DFT results

We ran rev-vdW-DF2 on hexagonal BaZrSe3 (P63/mmc) and found that its volume is 27.9 Å³ per atom.
When AlO3Rh (R-3, No. 148) is calculated with r2SCAN, the density is 6.14 g/cm³, the energy above competing phases is 103 meV/atom and the cohesive energy is 5.53 eV/atom.
When double perovskite Cs2AgAsCl6 (Fm-3m) is calculated with r2SCAN+rVV10, the volume is 27.7 Å³ per atom.
When rock-salt CaO (Fm-3m) (carriers: holes) is calculated with PBEsol, with HSE06's band energies, the hole mobility from full matrix elements, along the best axis is 17 cm²/(V s), the weighted hole mobility, the mobility times the density-of-states mass to the power 3/2 is 67 cm²/(V s), the momentum relaxation time of holes is 15 fs, the acoustic phonons' share of the holes' resistance, to the nearest 5% is 5 % and the holes' density-of-states mass on HSE06's bands is 2.51 mₑ.
We ran DD-r2SCANH with spin-orbit coupling on Cs2SnF6 (cesium hexafluorostannate(IV)) (P-3m1, No. 164) and found that its theoretical band gap is 11.61 eV.
We ran optB86b-vdW on F6I2Mo (Fmmm, No. 69) and found that its magnetic moment is 0.00 μB per atom.
We ran r2SCAN+rVV10 on Cu2K2PTe (Pmmn, No. 59) and found that its density is 4.01 g/cm³, its energy above competing phases is 167 meV/atom, its cohesive energy is 3.19 eV/atom and its states at Fermi level is 0.36 per eV per atom.
We ran r2SCAN on Al2Mg (P-62m, No. 189) and found that its volume is 19.2 Å³ per atom.
When N3Na5Ti (P-62m, No. 189) is calculated with r2SCAN, the magnetic moment is 0.00 μB per atom.
We ran r2SCAN+rVV10 on AsCdInS (R3m, No. 160) and found that its density is 5.21 g/cm³, its energy above competing phases is 20 meV/atom and its cohesive energy is 3.08 eV/atom.
When Al4K3Te8Tl (Cc, No. 9) is calculated with r2SCAN, the volume is 35.8 Å³ per atom.
When HgO4Si2 (F-43m, No. 216) is calculated with r2SCAN, the formation energy is -2.42 eV per atom.